| Formula | Symmetry | Theory | Result |
|---|---|---|---|
| Ba$_{8}$Au$_{2}$S | C2/m | r2SCAN | Au magnetic moment -0.04 μB; S magnetic moment 0.03 μB |
| Mn$_{2}$FePt$_{5}$ | Cmmm | r2SCAN | Drude plasma energy ħΩ_p 3.89 eV; v$_{F}$,rms 4.52 ×10⁵ m/s; ρ·λ 16.8 ×10⁻¹⁶ Ω m²; ω$_{p}$,min 3.56 eV; ω$_{p}$,max 4.46 eV; resistivity–mean free path product along the best axis 13.2 ×10⁻¹⁶ Ω m² |
| C$_{14}$H$_{6}$N$_{2}$O$_{4}$ | P-1 | r2SCAN+rVV10 shifted to the HSE06 gap | calculated onset–gap separation (E$_{onset}$ − E$_{gap}$) 0.05 eV; absorption threshold for vertical transitions at α = 10 μm⁻¹ 2.60 eV; coefficient of direct absorption for 589 nm light 0.00 per μm; theoretical maximum power conversion efficiency of a 0.5 μm thick solar cell from direct absorption 12.3 % |
| PbMnI4 | C2/m | r2SCAN+U+rVV10 | electron effective mass parallel to the layers 0.39 m_e; electron effective mass m$_{n}$* (density of states) 1.4 m_e; 300 K effective density of conduction-band states N$_{C}$ 4.3e+19 cm^-3; energy separation to the next conduction band of the same spin 0.02 eV; hole effective mass 0.84 m_e; m$_{h}$* (∥ layers) 0.71 m_e |
| CuInZrSe$_{3}$ | P2$_{1}$/m | r2SCAN | hole effective mass along the b axis 0.75 m_e; effective hole mass along a direction tilted 10° from the normal to the a–b plane 1.1 m_e; hole effective mass m$_{h}$* at 10° from [100] 2.4 m_e |
| NaBa3Ir2O9 | P63/mmc | r2SCAN | magnetic moment 0.00 μB/atom |
| Mo$_{3}$Te$_{2}$Se$_{2}$S$_{2}$ | P3m1 | HSE06 | calculated band gap with SOC 0.00 eV |
| Na$_{2}$CdUSe$_{4}$ | P2/m | r2SCAN+rVV10 | CBM effective mass 4.20 m_e |
| Mg$_{2}$SBr$_{2}$ | P-3m1 | r2SCAN+rVV10 | effective hole mass parallel to the ab plane 1.5 m_e; m*$_{h}$,∥c 5.7 m_e |
| Eu(BH$_{4}$)$_{2}$ | Pbcn | r2SCAN shifted to the HSE06 gap | n$_{∞}$ 1.70; electronic part of the relative permittivity (ε$_{el}$) 2.90; 589 nm refractive index 1.74; long-wavelength birefringence 0.031; birefringence at 589 nm 0.036; constringence 23 |
| DyIr2Si2 | P4/nmm | r2SCAN | formation energy per atom -1.16 eV per atom |
| ZrNi$_{2}$Rh | P4/mmm | r2SCAN | absolute value of the nuclear quadrupole coupling constant of nickel 8.80 MHz; highest ν$_{NQR}$(Ni) 4.49 MHz; electric field gradient (EFG) V$_{zz}$ at rhodium nuclei -8.48 ×10²¹ V/m²; (V$_{xx}$ − V$_{yy}$)/V$_{zz}$ at the Rh site 0.00 |
| Ag$_{2}$BiO$_{3}$ | Pnn2 | r2SCAN | mean Bader charge on silver atoms 0.56 e; mean Bader charge on bismuth atoms 2.25 e; mean Bader charge on oxygen atoms -1.12 e |
| Ta$_{4}$CuSi | I422 | r2SCAN | ε$_{1}$ at 633 nm 5.1; ε$_{2}$ at 633 nm 19 |
| RbMgInBr$_{6}$ | P-31c | r2SCAN+rVV10 | formation energy per atom -1.46 eV per atom |
| Sr$_{3}$P$_{3}$O$_{10}$Cl | Pnma | r2SCAN+SOC | spin-splitting energy ΔE (VB) 0.00 meV; valence-band spin-splitting strength α$_{v}$ 0.00 eV Å; conduction-electron spin splitting 0.00 meV; spin-splitting parameter α of the conduction band 0.00 eV Å |